A P dopant on an O site (P_O) in ZnGaInO4 (space group No. 10) (cation-ordered model, O sublattice site surrounded by 2 Ga + 2 Zn at 2.03 Å on average, spin moment 1 μB at charge 0 and 0 μB at charge -1, higher-energy local minimum at charge -1) was studied in r2SCAN + one-dimensional multiphonon theory with HSE06 coupling (remark: one charge is never the lowest (negative U); other routes probably dominate; such values missed their lab check badly, and real capture can be far faster), where its hole trapping cross-section at 300 K, direct multiphonon mechanism, trap charge -1 before capture equals 8.2e-17 cm². Within HISS + one-dimensional multiphonon theory with HSE06 coupling, a La dopant on a Hf site (La_Hf) in monoclinic HfO2 (space group No. 14) (M_tot = 2 μ_B at q = +1, M_tot = 1 μ_B at q = 0) (remark: the same atoms are lower as another defect; the host also self-traps holes; from an extrapolated curve; near or past the s-wave limit, so it only shows fast capture; such values missed their lab check badly, and real capture can be far faster) is found to have a hole trapping cross-section at 300 K, direct multiphonon mechanism, trap charge 0 before capture of 1.2e-14 cm². Within r2SCAN + one-dimensional multiphonon theory with HSE06 coupling, a F dopant on a C site (F_C) in 4H-SiC (space group No. 186) (at a cubic (k) C lattice site, total spin moment 0 μB in the +1 charge state and 1 μB in the 0 charge state) (remark: from an extrapolated curve; near or past the s-wave limit, so it only shows fast capture; such values missed their lab check badly, and real capture can be far faster) is found to have an electron capture cross-section σn at 300 K via direct multiphonon emission, defect charge q = +1 before capture of 7.2e-14 cm². Within r2SCAN + one-dimensional multiphonon theory with HSE06 coupling, a Mn dopant on a Ga site (Mn_Ga) in GaN (M_tot = 2 μ_B at q = +2, M_tot = 3 μ_B at q = +1) (remark: such values missed their lab check badly, and real capture can be far faster) is found to have a hole trapping cross-section at 300 K, direct multiphonon mechanism, trap charge +1 before capture of 6.6e-17 cm². H in an interstitial position (H_i) in beta-Si3N4 (N↑ − N↓ equivalent to 0 μB at q = +1 and 1 μB at q = 0, higher-lying local minimum at q = 0) was studied in HSE06 + one-dimensional multiphonon theory (remark: one charge is never the lowest (negative U); from an extrapolated curve; other routes probably dominate; near or past the s-wave limit, so it only shows fast capture; such values missed their lab check badly, and real capture can be far faster), where its electron capture cross-section σn at 300 K via direct multiphonon emission, defect charge q = +1 before capture equals 6.7e-15 cm², its electron capture cross-section σn at 150 K via direct multiphonon emission, defect charge q = +1 before capture equals 6.7e-15 cm², its electron capture cross-section σn at 450 K via direct multiphonon emission, defect charge q = +1 before capture equals 8.4e-15 cm², its electron trapping coefficient at 300 K via direct multiphonon emission, trap charge state +1 prior to capture equals 9.3e-08 cm³/s and its apparent activation energy for thermally activated electron capture, from σn(T) near 300 K, capture at charge +1 equals 0.01 eV.